Computed values

DD-r2SCAN predicts that a pair made of substitutional Ge on the Si site and substitutional Ge on the Si site in β-trisilicon tetranitride (net magnetization 0 μB (q = 0), 1 μB (q = -1)) (remark: one charge is never the lowest (negative U); the pair isn't bound at some charges; from an extrapolated curve; such values missed their lab check) has a Franck–Condon shift d<sub>FC</sub> in charge state -1, from the geometry of charge state 0 of 1.60 eV and a S (q = -1, from the q = 0 geometry) of 35.

r2SCAN+rVV10 predicts that Pca2_1 ZrO<sub>2</sub>:(La,Sc) with 6.25% La and 6.25% Sc on the cation sublattice and 3.12% charge-compensating V_O on the O sublattice (cell and ions relaxed to zero stress, single Zr<sub>28</sub>La<sub>2</sub>Sc<sub>2</sub>O<sub>62</sub> SQS cell) (remark: not checked against measurements; a more distorted form of the stress-free polar phase is lower) has an average high-frequency dielectric constant ε<sub>∞</sub> of 4.94.

HSE06 on r2SCAN geometries predicts that SiGe (F-43m) with O on 3.12% of the Ge sites (7.3×10²⁰ cm⁻³) (ordered alloy, periodic array of neutral dopants, at the undoped r2SCAN lattice, site symmetry mm2, no spin-orbit coupling) (remark: not checked against measurements) has a shift of the valence band maximum on doping, referenced to the host atomic cores of -0.102 eV, a Bloch character retained by the valence band edge of 80 %, an O character of the VBM of 0.9 %, a shift of the conduction band minimum on doping, referenced to the host atomic cores of -0.013 eV, a CBM spectral weight of 82 % and an oxygen character of the conduction band edge of 2.2 %.

r2SCAN gives Ge on W's site in WC in P-6m2 (remark: not checked against measurements) a dissolution energy of Ge with elemental bulk Ge and W as reference states of 5.70 eV.

RPBE-D3//r2SCAN+rVV10 predicts that O<sub>3</sub> adsorbed on (2×2)-reconstructed GaAs(100) ending in As-S pairs (molecularly adsorbed at 0.78 per nm²) (remark: not checked against measurements; at best metastable, as a reacted form is lower in r2SCAN+rVV10) has an adsorption energy (negative if bound) of -1.02 eV.

r2SCAN gives Mg-doped InAlP<sub>2</sub> (P-4m2, 1.4×10²¹ cm⁻³, 12.5% of Al sites substituted) (periodically doped ordered alloy, neutral impurities, r2SCAN cell parameters from before doping, excluding SOC) (remark: not checked against measurements) a number of mobile holes per impurity atom of 1.

TASK predicts that an As vacancy near the interface of Al2O3 on Ga-terminated GaAs(001) (1.7 Å into the GaAs from interface 1, the upper cation-terminated (001) face of GaAs against Al2O3) (remark: one site in one model; a metastable level in HSE06; includes a wider rearrangement of the stack; the same calculation in HSE06 missed its lab check) has an ε(+1/0) − E<sub>VBM</sub>, GaAs of 0.82 eV and an ε(0/-1) − E<sub>VBM</sub>, GaAs of 1.03 eV.

r2SCAN molecular dynamics predicts that one impact of a neutral 15 eV Ar atom on clean TiN(100) surface (incident normally, aim point 0.1 Å from the uppermost atom, N, path passing top-level N at 0.10 Å and Ti 2.2 Å below the top at 0.10 Å, slab at 0 K) (remark: not checked against measurements; one trajectory, not a mean) has a reflected Ar kinetic energy of 4.85 eV, a final-to-initial energy ratio of scattered Ar of 32.3 %, an angle between the outgoing direction of the reflected Ar and the surface normal of 13 degrees and an angular deflection of the scattered argon from its initial direction of 167 degrees.